Al₅Cu₂Ni₂Rh [Cm]
functional: PBEsol
electronic DOS in a window of about ±0.2 eV centered on the Fermi energy: 0.359 states/eV per atom

fluorite-type cobalt disilicide [Fm-3m], (001)-plane biaxial strain: -2%
functional: PBEsol
electronic DOS in a window of about ±0.2 eV centered on the Fermi energy: 0.339 states/eV per atom
average vF: 7.453 10⁵ m/s
strain energy: 7.321 meV atom⁻¹
mean in-plane stress (negative in compression): -4.571 GPa

hcp gold, +3.6% shear deformation between [1-100] and [0001]
functional: r2SCAN
electronic DOS in a window of about ±0.2 eV centered on the Fermi energy: 0.286 states/eV per atom
average vF: 13.72 10⁵ m/s
strain energy: 1.895 meV atom⁻¹
tangential stress: 0.902 GPa

B1 zirconium mononitride
functional: AM05
electronic DOS in a window of about ±0.2 eV centered on the Fermi energy: 0.327 states/eV per atom
average vF: 10.34 10⁵ m/s

ordered Si₀.₅Ge₀.₅ [P6₃/mmc]
functional: r2SCAN
electronic DOS in a window of about ±0.2 eV centered on the Fermi energy: 0.336 states/eV per atom
average vF: 11.83 10⁵ m/s
total energy with respect to the P3m1 structure: 446.5 meV atom⁻¹

NbRu₂Ti [Fm-3m], at a pressure of 5 GPa
functional: PBE
remark: doubtful
electronic DOS in a window of about ±0.2 eV centered on the Fermi energy: 0.866 states/eV per atom

Ag₂NiSn [Fm-3m]
functional: PBE
electronic DOS in a window of about ±0.2 eV centered on the Fermi energy: 0.497 states/eV per atom
average vF: 6.551 10⁵ m/s

CoCuNi₂ [C2/m], (001)-plane biaxial strain: +2%
functional: r2SCAN
electronic DOS in a window of about ±0.2 eV centered on the Fermi energy: 0.874 states/eV per atom
average vF: 3.206 10⁵ m/s
near-EF spin polarization: -65.66 %
largest atomic spin magnetic moment: 1.889 μB

GeTlZn [P6₃mc]
functional: PBE
electronic DOS in a window of about ±0.2 eV centered on the Fermi energy: 0.418 states/eV per atom

TiMoCo6 [P-6m2], +2.4% biaxial strain in the (0001) plane, other dimensions held
functional: r2SCAN
electronic DOS in a window of about ±0.2 eV centered on the Fermi energy: 0.862 states/eV per atom
mean in-plane stress (negative in compression): 13.31 GPa

Ta3Sn [P63/mmc]
functional: PBE
electronic DOS in a window of about ±0.2 eV centered on the Fermi energy: 1.083 states/eV per atom

NbVN2 [P3m1], +1% biaxial strain in the (0001) plane, other dimensions held
functional: PBE
electronic DOS in a window of about ±0.2 eV centered on the Fermi energy: 0.412 states/eV per atom
strain energy: 4.115 meV atom⁻¹
mean in-plane stress (negative in compression): 6.788 GPa

B₃N₄Sb [Pmm2]
functional: vdW-DF
electronic DOS in a window of about ±0.2 eV centered on the Fermi energy: 0.211 states/eV per atom

L21 Co₂MnSi, at a pressure of 5 GPa
functional: PBE
electronic DOS in a window of about ±0.2 eV centered on the Fermi energy: 0.309 states/eV per atom
average vF: 5.067 10⁵ m/s
near-EF spin polarization: 99.76 %
largest atomic spin magnetic moment: 2.880 μB
experiment: Co2MnSi (Heusler, Fm-3m) at ambient pressure: ordered moment = 3.57 μB (for Mn)

MgSnAs2 [R3m]
functional: PBE
remark: doubtful
electronic DOS in a window of about ±0.2 eV centered on the Fermi energy: 0.065 states/eV per atom

MnFePtNi5 [Pmm2], on the lattice of MnFeCoNi5
functional: BLYP
electronic DOS in a window of about ±0.2 eV centered on the Fermi energy: 0.843 states/eV per atom
near-EF spin polarization: -17.29 %
largest atomic spin magnetic moment: 3.141 μB